Formula & Space group & Method & Result \\
\hline
Ca₂SeBr₂ & P3̄m1 & r2SCAN+rVV10 shifted to the HSE06 gap & refractive index at long wavelengths 1.94; electronic permittivity 3.76; refractive index at 589 nm 1.99; birefringence at long wavelengths 0.028; birefringence at 589 nm 0.033; Abbe number 24 \\
C20H34N2NiO4P2S4 & P-1 & r2SCAN+rVV10 shifted to the HSE06 gap & refractive index at long wavelengths 1.74; electronic permittivity 3.02; refractive index at 589 nm 1.78; birefringence at long wavelengths 0.124; birefringence at 589 nm 0.133; Abbe number 28 \\
CaLaO(BO₃) & Pnma & r2SCAN shifted to the HSE06 gap & refractive index at long wavelengths 1.76; electronic permittivity 3.10; refractive index at 589 nm 1.78; birefringence at long wavelengths 0.020; birefringence at 589 nm 0.021; Abbe number 51 \\
Rb2KGaAs2 & Ibam & r2SCAN+rVV10 shifted to the HSE06 gap & refractive index at long wavelengths 2.61; electronic permittivity 6.81; refractive index at 589 nm 3.21; birefringence at long wavelengths 0.127; birefringence at 589 nm 0.147; onset of direct absorption at 1 per μm 1.49 eV \\
ordered NaSn₀.₅Ge₀.₅Cl₃ & R3 & r2SCAN+rVV10 shifted to the HSE06 gap & refractive index at long wavelengths 1.83; electronic permittivity 3.34; refractive index at 589 nm 1.88; birefringence at long wavelengths 0.017; birefringence at 589 nm 0.022; Abbe number 21 \\
ordered Cs₁.₅Li₀.₅CeSe₃ & C2/m & r2SCAN+rVV10 shifted to the HSE06 gap & refractive index at long wavelengths 2.40; electronic permittivity 5.74; refractive index at 589 nm 2.99; birefringence at long wavelengths 0.172; birefringence at 589 nm 0.583; onset of direct absorption at 1 per μm 2.16 eV \\
Li3TiV4O8 & C2/m & r2SCAN+U shifted to the HSE06 gap & refractive index at long wavelengths 2.74; electronic permittivity 7.51; refractive index at 589 nm 2.32; birefringence at long wavelengths 0.945; birefringence at 589 nm 1.007; onset of direct absorption at 1 per μm 1.30 eV \\
Sr₄CrMoO₈ & C2/m & r2SCAN+U shifted to the HSE06 gap & refractive index at long wavelengths 2.19; electronic permittivity 4.81; refractive index at 589 nm 2.38; birefringence at long wavelengths 0.182; birefringence at 589 nm 0.453; onset of direct absorption at 1 per μm 2.36 eV \\